{"compound": "Lu1 O1 Y3", "space_group": "Pm-3m", "method": "rVV10", "atomic volume [Å^3/atom]": 23.9}
{"compound": "As1 In4 P1 Sb2", "space_group": "I-4", "method": "BEEF-vdW", "atomic volume [Å^3/atom]": 32.6}
{"compound": "Hf2 Sc1 Zr2", "space_group": "C2/m", "method": "TM", "atomic volume [Å^3/atom]": 22.6}
{"compound": "Zr2Br5Cl", "space_group": "Amm2", "method": "HSE06+D3(BJ)", "atomic volume [Å^3/atom]": 28.9}